Calculations on a Ga atom (bonded to 5 O; 2.31 Å from the defect) at interstitial H (charge +1; as a hydroxyl; nearest metals Ga at 2.3 Å, In at 2.4 Å, In at 2.6 Å, Ga at 2.7 Å and In at 2.9 Å) in In-Ga-O in the amorphous phase (In:Ga at. ratio 1:2) with r²SCAN (remark: such values missed their lab check; a learned potential made the glass) yield a ⁷¹Ga quadrupolar coupling constant C_Q of -15.2 MHz and a quadrupolar asymmetry of 0.86.

With HSE06 on r2SCAN geometries, we obtain for a Ga atom (bonded to 4 O at 1.83 to 1.88 Å) in a-In–Ga–Zn–O with cation ratio In:Ga:Zn = 4:1:1 (quenched structure 7, no defects) (remark: such values missed their lab check; a learned potential made the glass) a ⁷¹Ga quadrupolar coupling constant C_Q of 12.0 MHz.

With LAK on r2SCAN geometries, we obtain for a Ga atom (with a share of the trapped electrons; neighbours O at 1.91, 1.96 and 2.05 Å; nearest metal Zn at 2.49 Å; 1.65 Å from the defect) at an O vacancy holding one H (charge -1; as H on metal; the missing O was bonded to 1 Ga and 2 Zn; nearest metals Zn at 1.6 Å, Ga at 1.6 Å, Zn at 2.6 Å, Zn at 2.7 Å and Zn at 3.4 Å) in a-In–Ga–Zn–O with cation ratio In:Ga:Zn = 2:1:1 (remark: such values missed their lab check; a learned potential made the glass; it may ionize in a larger cell; metals trap two of the electrons, and in HSE06 such forms are almost never as stable as charge +1) a ⁷¹Ga quadrupolar coupling constant C_Q of -28.3 MHz and a quadrupolar asymmetry of 0.82.

Calculations on a Ga atom (bonded to 4 O; 2.85 Å from the defect) at an O vacancy (charge +2; the missing O was bonded to 1 In, 1 Ga and 1 Zn; nearest metals Zn at 2.5 Å, In at 2.8 Å, Ga at 2.9 Å, Ga at 3.2 Å and Zn at 3.3 Å) in a-In–Ga–Zn–O with cation ratio In:Ga:Zn = 1:2:1 with r²SCAN (remark: such values missed their lab check; a learned potential made the glass) yield a ⁷¹Ga quadrupolar coupling constant C_Q of 22.1 MHz and a quadrupolar asymmetry of 0.27.

Calculations on a Ga atom (bonded to 4 O; 3.62 Å from the defect) at an O vacancy holding two H (charge 0; as two H on metals; the missing O was bonded to 3 Ga; nearest metals Ga at 1.9 Å, Ga at 1.9 Å, Ga at 2.1 Å, Ga at 3.1 Å and Ga at 3.6 Å) in In-Ga-O in the amorphous phase (In:Ga at. ratio 1:5) with LAK on r2SCAN geometries (remark: such values missed their lab check; a learned potential made the glass) yield a ⁷¹Ga quadrupolar coupling constant C_Q of -19.0 MHz.

Calculations on a Ga atom (bonded to 4 O at 1.81 to 1.90 Å) (the higher in coupling of 2 such) in amorphous In-Ga-Zn oxide (In:Ga:Zn = 3:1:1) (defect-free, quenched sample 6) with r²SCAN (remark: such values missed their lab check; a learned potential made the glass) yield a ⁷¹Ga quadrupolar coupling constant C_Q of 16.8 MHz and a quadrupolar asymmetry of 0.69.

With LAK on r2SCAN geometries, we obtain for a Ga atom (bonded to 4 O and 1 H; to 4 O without the defect; 2.14 Å from the defect) at interstitial H (charge -1; as H on metal; nearest metals Zn at 1.6 Å, Ga at 2.1 Å, Ga at 2.4 Å, Zn at 3.0 Å and Zn at 3.1 Å) in amorphous Ga-Zn oxide (Ga:Zn = 1:1) (remark: such values missed their lab check; a learned potential made the glass; usually not the lowest form at this charge) a ⁷¹Ga quadrupolar coupling constant C_Q of -20.5 MHz.

Calculations on a Ga atom (bonded to 4 O at 1.82 to 1.88 Å) (the higher in coupling of 2 such) in amorphous Ga<sub>2</sub>O<sub>3</sub> (quenched structure 6, no defects) with HSE06 on r2SCAN geometries (remark: such values missed their lab check; a learned potential made the glass) yield a ⁷¹Ga quadrupolar coupling constant C_Q of 13.8 MHz.

With r²SCAN, we obtain for a Ga atom (bonded to 5 O at 1.81 to 2.17 Å) in amorphous In-Ga-Zn oxide (In:Ga:Zn = 1:4:1) (defect-free, quenched sample 4) (remark: such values missed their lab check; a learned potential made the glass) a ⁷¹Ga quadrupolar coupling constant C_Q of 12.3 MHz and a quadrupolar asymmetry of 0.31.

Calculations on a Ga atom (bonded to 4 O at 1.83 to 1.89 Å) (the lower in coupling of 2 such) in a-In–Ga–Zn–O with cation ratio In:Ga:Zn = 3:2:1 (quenched structure 8, no defects) with HSE06 on r2SCAN geometries (remark: such values missed their lab check; a learned potential made the glass) yield a ⁷¹Ga quadrupolar coupling constant C_Q of -19.6 MHz.

Calculations on a Ga atom (neighbours O at 1.83, 1.84 and 1.85 Å; H at 1.63 Å; nearest metal Ga at 3.07 Å; 1.63 Å from the defect) at an O vacancy holding one H (charge +1; as H on metal; the missing O was bonded to 1 In, 1 Ga and 2 Zn; nearest metals Ga at 1.8 Å, Zn at 2.2 Å, In at 2.5 Å, Zn at 2.9 Å and Ga at 3.2 Å) in a-In–Ga–Zn–O with cation ratio In:Ga:Zn = 1:1:2 with LAK on r2SCAN geometries (remark: such values missed their lab check; a learned potential made the glass) yield a ⁷¹Ga quadrupolar coupling constant C_Q of 10.8 MHz and a quadrupolar asymmetry of 0.81.

With HSE06 on r2SCAN geometries, we obtain for a Ga atom (bonded to 4 O; 3.85 Å from the defect) at an O vacancy (charge +2; the missing O was bonded to 1 Ga and 2 Zn; nearest metals Zn at 2.3 Å, Zn at 2.4 Å, Ga at 2.5 Å, Zn at 2.9 Å and Ga at 3.0 Å) in a-In–Ga–Zn–O with cation ratio In:Ga:Zn = 1:3:6 (remark: such values missed their lab check; a learned potential made the glass) a ⁷¹Ga quadrupolar coupling constant C_Q of 29.6 MHz.

Calculations on a Ga atom (with a share of the trapped electrons; neighbours O at 1.88 and 1.89 Å; nearest metal Ga at 2.59 Å; 4.17 Å from the defect) at interstitial H (charge -1; as a hydroxyl; nearest metals Ga at 2.2 Å, Ga at 2.2 Å, Zn at 2.4 Å, Ga at 2.9 Å and Ga at 3.1 Å) in amorphous Ga-Zn oxide (Ga:Zn = 2:1) with HSE06 on r2SCAN geometries (remark: such values missed their lab check; a learned potential made the glass; metals trap two of the electrons) yield a ⁷¹Ga quadrupolar coupling constant C_Q of 51.9 MHz and a quadrupolar asymmetry of 0.58.

Calculations on a Ga atom (bonded to 5 O; 3.55 Å from the defect) at an O vacancy (charge +2; the missing O was bonded to 2 In and 1 Ga; nearest metals In at 1.9 Å, In at 2.3 Å, Ga at 2.6 Å, Ga at 3.1 Å and In at 3.2 Å) in In-Ga-O in the amorphous phase (In:Ga at. ratio 1:1) with LAK on r2SCAN geometries (remark: such values missed their lab check; a learned potential made the glass) yield a ⁷¹Ga quadrupolar coupling constant C_Q of -19.4 MHz.

With LAK on r2SCAN geometries, we obtain for a Ga atom (bonded to 4 O; 2.32 Å from the defect) at interstitial H (charge -1; as a hydroxyl; nearest metals Ga at 2.3 Å, Zn at 2.5 Å, Zn at 2.8 Å, Ga at 2.9 Å and In at 2.9 Å) in a-In–Ga–Zn–O with cation ratio In:Ga:Zn = 2:3:1 (remark: such values missed their lab check; a learned potential made the glass; it may ionize in a larger cell; metals trap two of the electrons, and in HSE06 such forms are almost never as stable as charge +1) a ⁷¹Ga quadrupolar coupling constant C_Q of 11.7 MHz.

With LAK on r2SCAN geometries, we obtain for a Ga atom (neighbours O at 1.83, 1.88, 1.89 and 1.91 Å; nearest metal Ga at 3.00 Å; 2.52 Å from the defect) at an O vacancy (charge +2; the missing O was bonded to 3 Ga; nearest metals Ga at 2.2 Å, Ga at 2.5 Å, Ga at 2.6 Å, Ga at 3.1 Å and Zn at 3.1 Å) in Ga-Zn-O in the amorphous phase (Ga:Zn at. ratio 5:1) (remark: such values missed their lab check; a learned potential made the glass) a ⁷¹Ga quadrupolar coupling constant C_Q of 59.1 MHz and a quadrupolar asymmetry of 0.13.

Calculations on a Ga atom (bonded to 4 O at 1.85 to 1.89 Å) in Ga-Zn-O in the amorphous phase (Ga:Zn at. ratio 1:2) (quenched structure 7, no defects) with HSE06 on r2SCAN geometries (remark: such values missed their lab check; a learned potential made the glass; the sign means little, as η is near 1) yield a ⁷¹Ga quadrupolar coupling constant C_Q of -10.9 MHz.

Calculations on a Ga atom (with a share of the trapped electrons; neighbours O at 1.88, 1.90 and 1.93 Å; nearest metal Zn at 2.41 Å; 2.97 Å from the defect) at interstitial H (charge -1; as a hydroxyl; nearest metals Ga at 2.3 Å, In at 2.6 Å, In at 2.8 Å, In at 2.8 Å and Ga at 3.0 Å) in a-In–Ga–Zn–O with cation ratio In:Ga:Zn = 3:1:2 with r²SCAN (remark: such values missed their lab check; a learned potential made the glass; it may ionize in a larger cell; metals trap two of the electrons, and in HSE06 such forms are almost never as stable as charge +1; the sign means little, as η is near 1) yield a ⁷¹Ga quadrupolar coupling constant C_Q of 10.7 MHz and a quadrupolar asymmetry of 0.93.

Calculations on a Ga atom (bonded to 4 O at 1.79 to 1.89 Å) in a-In–Ga–Zn–O with cation ratio In:Ga:Zn = 2:1:3 (quenched structure 7, no defects) with HSE06 on r2SCAN geometries (remark: such values missed their lab check; a learned potential made the glass) yield a ⁷¹Ga quadrupolar coupling constant C_Q of 18.1 MHz.

Calculations on a Ga atom (bonded to 4 O; 2.81 Å from the defect) at an O vacancy holding one H (charge +1; as H on metal; the missing O was bonded to 2 In and 1 Ga; nearest metals In at 1.9 Å, In at 2.1 Å, Ga at 2.8 Å, Zn at 3.3 Å and Ga at 3.4 Å) in a-In–Ga–Zn–O with cation ratio In:Ga:Zn = 1:3:2 with r²SCAN (remark: such values missed their lab check; a learned potential made the glass) yield a ⁷¹Ga quadrupolar coupling constant C_Q of 27.7 MHz and a quadrupolar asymmetry of 0.58.

Calculations on a Ga atom (bonded to 5 O; 1.35 Å from the defect) at an O vacancy (charge +2; the missing O was bonded to 2 In and 1 Ga; nearest metals Ga at 1.3 Å, In at 2.4 Å, In at 2.5 Å, Zn at 2.9 Å and In at 3.3 Å) in a-In–Ga–Zn–O with cation ratio In:Ga:Zn = 10:1:1 with LAK on r2SCAN geometries (remark: such values missed their lab check; a learned potential made the glass; includes a lasting rearrangement of the glass) yield a ⁷¹Ga quadrupolar coupling constant C_Q of -19.7 MHz.

Calculations on a Ga atom (bonded to 4 O; 3.77 Å from the defect) at an O vacancy (charge +2; the missing O was bonded to 1 In, 1 Ga and 2 Zn; nearest metals Zn at 1.9 Å, Ga at 2.0 Å, Zn at 2.4 Å, In at 2.5 Å and Ga at 3.2 Å) in amorphous InGaZnO4 with LAK on r2SCAN geometries (remark: such values missed their lab check; a learned potential made the glass) yield a ⁷¹Ga quadrupolar coupling constant C_Q of -11.3 MHz.

With LAK on r2SCAN geometries, we obtain for a Ga atom (bonded to 4 O; 2.46 Å from the defect) at interstitial H (charge +1; as a hydroxyl; nearest metals Zn at 2.4 Å, Ga at 2.5 Å, Zn at 2.6 Å, Ga at 2.6 Å and Zn at 2.8 Å) in Ga-Zn-O in the amorphous phase (Ga:Zn at. ratio 1:5) (remark: such values missed their lab check; a learned potential made the glass) a ⁷¹Ga quadrupolar coupling constant C_Q of 15.2 MHz.

Calculations on a Ga atom (bonded to 4 O; 2.69 Å from the defect) at interstitial H (charge +1; as a hydroxyl; nearest metals Ga at 2.4 Å, In at 2.6 Å, Ga at 2.7 Å, In at 2.7 Å and Ga at 2.8 Å) in In-Ga-O in the amorphous phase (In:Ga at. ratio 2:1) with LAK on r2SCAN geometries (remark: such values missed their lab check; a learned potential made the glass) yield a ⁷¹Ga quadrupolar coupling constant C_Q of -14.1 MHz.

With LAK on r2SCAN geometries, we obtain for a Ga atom (bonded to 4 O; 3.87 Å from the defect) at interstitial H (charge -1; as H on metal; nearest metals Ga at 1.7 Å, In at 2.0 Å, Ga at 2.6 Å, In at 3.6 Å and Ga at 3.7 Å) in amorphous In-Ga oxide (In:Ga = 3:1) (remark: such values missed their lab check; a learned potential made the glass; usually not the lowest form at this charge) a ⁷¹Ga quadrupolar coupling constant C_Q of 10.1 MHz.